DFT results

DFT (PBEsol) predicts that the (10-10) surface of MnBi (P63/mmc) (14.9 Å film) (remark: doubtful: it includes the strain energy of another functional's geometry) has a surface energy σ of 0.83 J/m². DFT (r2SCAN) predicts that a (010)-oriented surface of HfN3TiZr (Imm2, orthorhombic) (slab thickness = 4.4 Å) (remark: doubtful: it includes the strain energy of another functional's geometry) has a surface energy σ of 1.53 J/m². PET-MAD-S 1.6 (machine-learned potential) gives a (110)-oriented surface of cubic BH4K (F-43m, cubic) (slab thickness = 7.1 Å) a surface energy σ of 0.30 J/m². DFT-LDA gives the (100) surface of Cd2ZnS2Se (I-4m2) (8.1 Å film) (remark: doubtful: it includes the strain energy of another functional's geometry) a surface energy σ of 0.49 J/m². DFT (PBEsol) predicts that a (0001)-oriented surface of Ag3Zn (P63/mmc, hexagonal) (slab thickness = 4.6 Å) has a surface energy σ of 0.93 J/m². DFT (PBE) predicts that a (100)-oriented surface of Ag3Mg (I4/mmm, tetragonal) (slab thickness = 8.1 Å) (remark: doubtful: it includes the strain energy of another functional's geometry) has a surface energy σ of 0.87 J/m². DFT (PBE) gives a (110)-oriented surface of NiW (P4/mmm, tetragonal) (slab thickness = 9.4 Å) (remark: doubtful: it includes the strain energy of another functional's geometry) a surface energy σ of 2.81 J/m². PBEsol+D3 gives a (11-20)-oriented surface of HgSeTeZn (R3m, rhombohedral) (slab thickness = 8.6 Å) (remark: doubtful: it includes the strain energy of another functional's geometry) a surface energy σ of 0.34 J/m². DFT (PBE) predicts that a (001)-oriented surface of IrO2 (P42/mnm, tetragonal) (slab thickness = 7.9 Å) (remark: doubtful: it includes the strain energy of another functional's geometry) has a surface energy σ of 2.48 J/m². DFT (PBEsol) predicts that a (110)-oriented surface of MgNi2Sn (Fm-3m, cubic) (slab thickness = 12.9 Å) has a surface energy σ of 1.17 J/m². SCAN gives a (100)-oriented surface of Cl3GeRb (P21/m, monoclinic) (slab thickness = 21.9 Å) (remark: doubtful: it includes the strain energy of another functional's geometry) a surface energy σ of 0.13 J/m². As measured, KCl (Fm-3m) has a surface energy of 0.11 J/m² (298 K). SevenNet-0 (machine-learned potential) gives the (110) surface of rock-salt KCl (Fm-3m) (11.3 Å film) a surface energy σ of 0.28 J/m². PET-OMat-S (machine-learned potential) predicts that the (101) surface of HfWO4 (P4/mmm) (8.6 Å film) has a surface energy σ of 1.06 J/m². DFT (PBE) gives a (010)-oriented surface of IrSi2Ti (P21/m, monoclinic) (slab thickness = 6.0 Å) (remark: doubtful: it includes the strain energy of another functional's geometry) a surface energy σ of 1.44 J/m². MACE-MPA-0 (machine-learned potential) predicts that a (001)-oriented surface of Co2Fe (Cmcm, orthorhombic) (slab thickness = 6.1 Å) has a surface energy σ of 2.06 J/m². DFT (PBEsol) predicts that a (110)-oriented surface of zinc-blende CdSe (F-43m, cubic) (slab thickness = 10.8 Å) has a surface energy σ of 0.35 J/m². PW91 predicts that a (10-10)-oriented surface of InN (slab thickness = 9.3 Å) (remark: doubtful: it includes the strain energy of another functional's geometry) has a surface energy σ of 1.23 J/m². optB88-vdW gives the (110) surface of GeSiO4 (C2221) (10.2 Å film) (remark: doubtful: it includes the strain energy of another functional's geometry) a surface energy σ of 1.04 J/m². DFT-LDA predicts that the (100) surface of orthorhombic ZnGeN2 (Pna21) (13.5 Å film) has a surface energy σ of 2.00 J/m². PET-OMAD-S (machine-learned potential) gives a (0001)-oriented surface of C40 Ge2Ta (slab thickness = 11.2 Å) a surface energy σ of 1.71 J/m². PET-OMAD-S (machine-learned potential) predicts that a (010)-oriented surface of O4SiTi (Cmmm, orthorhombic) (slab thickness = 12.6 Å) has a surface energy σ of 1.04 J/m². DFT (PBE) gives a (100)-oriented surface of AsGaNi2 (Pmn21, orthorhombic) (slab thickness = 3.5 Å) a surface energy σ of 1.00 J/m². RPBE predicts that a (110)-oriented surface of zinc-blende BN (slab thickness = 11.5 Å) (remark: doubtful: it includes the strain energy of another functional's geometry) has a surface energy σ of 2.49 J/m². DFT (PBE) gives a (10-10)-oriented surface of C6Li (P6/mmm, hexagonal) (slab thickness = 3.7 Å) (remark: doubtful: it includes the strain energy of another functional's geometry) a surface energy σ of 3.60 J/m².